Simulation summary

Calculations on orthorhombic AlGaCaSe4 (Cmcm) with LDA yield an energy of formation of -1.03 eV per atom.
With rVV10, we obtain for monoclinic RuHfI4Br2 (C2/m) an energy of formation of -1.03 eV per atom.
Calculations on orthorhombic Ag2RbKO4 (Amm2) with r²SCAN yield an energy of formation of -0.76 eV per atom.
Calculations on Mn2Co4In3Ga3 (I4/mmm) with SevenNet-l3i5 (machine-learned potential) yield an energy of formation of 0.01 eV per atom.
With GGA-PBEsol, we obtain for tetragonal YLa2Mg (P4mm) an energy of formation of -0.04 eV per atom.
Calculations on monoclinic BiAlS2 (C2/c) with optB88-vdW (remark: doubtful: it includes the strain energy of another functional's geometry) yield an energy of formation of -0.96 eV per atom.
With r²SCAN, we obtain for monoclinic FeVY2O2Se4 (C2/m) (remark: doubtful: the cell isn't fully relaxed) an energy of formation of -1.97 eV per atom.
Calculations on rhombohedral YLiOSe (R3m) with SevenNet-0+D3(BJ) (machine-learned potential) (remark: doubtful: it relaxed to a cell whose proportions differ from the given one's by over 8%) yield an energy of formation of -2.27 eV per atom.
With vdW-DF-cx, we obtain for orthorhombic PtCoSi2 (Pmc21) an energy of formation of -0.63 eV per atom.
Calculations on monoclinic BClBrI (P21/m) with rVV10 yield an energy of formation of -0.74 eV per atom.
With r²SCAN, we obtain for tetragonal Pb2Ba2As2O (I4/mmm) an energy of formation of -1.09 eV per atom.
With GGA-PBEsol, we obtain for hexagonal Zr2Nb3Sc (P-62m) an energy of formation of 0.23 eV per atom.